Pd(111) on BaO(110) (rock salt structure) / r2SCAN+rVV10 / vertical distance across the interface: 2.32 Å
P-Ti3AlC (111)/rhombohedral Ba3As2O8 (0001) interface / r2SCAN+rVV10 with HSE06 band edges (remark: this method failed a lab check: a barrier's change between two metals on one substrate) / electron Schottky barrier: 1.03 eV / hole Schottky barrier: 5.24 eV
Sn (100) bonded to Sn-terminated SrSnO3 (010) / r2SCAN+rVV10 with HSE06 band edges / electron Schottky barrier: 0.71 eV
Au (001) bonded to MgCO3 (10−14) / r2SCAN+rVV10 (remark: this method failed a lab check: a work of adhesion's change between two substrates) / work of separation (WoS): 0.47 J/m² / effective work of adhesion min(W_sep, 2γ_metal): 0.47 J/m² / contact angle: 132 °